Calculated properties

- rhombohedral Hf2Ni3Si (R-3m): r2SCAN meta-GGA shear modulus 98 GPa, Young's modulus 250 GPa
- cubic Ti3Cu2O (P4132): DFT (PBEsol) shear modulus 91 GPa, Young's modulus 233 GPa
- cubic Zn4Te3S (P-43m): r2SCAN meta-GGA shear modulus 28 GPa, Young's modulus 72 GPa
- tetragonal LiAg16Cu7P8S32 (I-4): r2SCAN meta-GGA shear modulus 14 GPa, Young's modulus 39 GPa